Calculated properties

Task: estimate the MACE-MPA-0 (machine-learned potential) result for Al₂PtTh (space group Cmcm).
Answer: K0 110 GPa

Q: What does DFT (r2SCAN) give for Al₂Ga₃InN₆ (space group P31m)?
A: The K0 is 191 GPa.

Task: estimate the DFT (r2SCAN) result for Nb₃Ta (space group Fm3̄m).
Answer: K0 185 GPa

Task: estimate the PET-OMat-S (machine-learned potential) result for Al₄B₇GaN₁₂ (space group P3m1).
Answer: K0 256 GPa

Task: estimate the DFT-PBEsol result for SeTe₃ (space group Im3̄m).
Answer: K0 63 GPa

Q: What does EAM (force field) give for CoPtNi (space group Imm2)?
A: The K0 is 205 GPa.

Q: What does PET-OMAD-S (machine-learned potential) give for GaAl3As3Sb (space group Cm)?
A: The K0 is 62 GPa.

Q: What does MACE-MPA-0 (machine-learned potential) give for CoGePtSi (space group Pmc2₁)?
A: The K0 is 175 GPa.